First-principles data

ωB97M-V/SMD//B3LYP-D4 run on Sc-O bond breaking by OH⁻(aq) in Sc2O3 modeled as a Sc(OH)F(H2O)-OSc(OH)2(H2O) cluster, hydrolysis reaction, 3 additional explicit waters, etchant concentration 1 mol/L (remark: this method missed its lab check; the change with temperature is unreliable; the metal has fewer neighbors than in many solids, so may react far more easily than its film; the metal may hold too few waters; ωB97M-V's barriers on metals are below measured ones; forms with a further bridge, which can be much lower, were left out) finished: Gibbs free energy of activation ΔG‡ at 80 °C for the greatest climb from the reactants or any previously reached minimum = 32.7 kJ/mol, decadic logarithm of the Eyring–Polanyi rate per bond in s⁻¹ at 80 °C with etchant at 1 mol dm⁻³ = 8.0
ωB97M-V/SMD//B3LYP-D4 run on the aqueous cleavage of the Si-Ge bond of Si(SiH3)2(OH)-GeH3 (a cluster model of SiGe) by F⁻, 3 further explicit waters, etchant at 1 mol/L, associative path (remark: this method missed its lab check; the change with temperature is unreliable; a lower path may exist; ωB97M-V's barriers for Ge and SiGe are far above those from measured etch rates) finished: Gibbs free energy of activation ΔG‡ at 80 °C for the greatest climb from the reactants or any previously reached minimum = 57.3 kJ/mol, decadic logarithm of the Eyring–Polanyi rate per bond in s⁻¹ at 80 °C with etchant at 1 mol dm⁻³ = 4.4